Within PET-MAD-S 1.6+D3(BJ) (machine-learned potential), Se incorporated on the S sublattice (site 5 of 6) in ordered W$_{0.5}$Mo$_{0.5}$S$_{1.5}$Te$_{0.5}$ (P3m1) (on 1 of 18 sublattice sites) is found to have an energy of substitution of 0.41 eV.

Within DFT (LDA), the (11-20) surface of ordered Mg$_{0.5}$Zn$_{0.5}$Se (P3m1) (d$_{slab}$ = 6.1 Å) is found to have a VBM depth below vacuum of 6.20 eV.

Within PBE0, Ge2 S3 Sc2 Se2 (P3m1) (remark: doubtful: it includes the strain energy of another functional's geometry) is found to have an enthalpy of mixing ΔH$_{mix}$ from the P-3m1 end members Sc$_{2}$Ge$_{2}$Se$_{5}$ and Sc$_{2}$Ge$_{2}$S$_{5}$ of 15.37 meV per atom.

The (10-11) surface of Al1 Cu4 (R-3m) (d$_{slab}$ = 4.5 Å) was studied in DFT (LDA), where its electronic density of states near the Fermi level (within about 0.2 eV) equals 0.319 states/eV per atom.

When PbSe (Fm-3m) is measured, the electron affinity is 4.2 eV. Within DFT-PBEsol, the (001) surface of clausthalite (lead monoselenide) (d$_{slab}$ = 18.3 Å) is found to have an electron affinity (EA) of 3.80 eV.

A neutral Si-site vacancy (next to 5 Si, 2 Ta and 3 W) in Si4 Ta1 W1 (C2/m) (36-atom cell, μ$_{i}$ = μ$_{i}$(pure element)) was studied in PET-OMAD-S (machine-learned potential), where its E$_{f}$ equals 2.55 eV.

The (010) surface of Al1 In2 P3 (Cc) (d$_{slab}$ = 6.1 Å) was studied in HSE06@PBE, where its computed bandgap energy equals 1.18 eV.

As substituting for S (site 2 of 2) in Mg3S2Se (P3m1) (1 in 8) was studied in LAK (remark: doubtful: it includes the strain energy of another functional's geometry), where its energy of substitution equals 3.88 eV.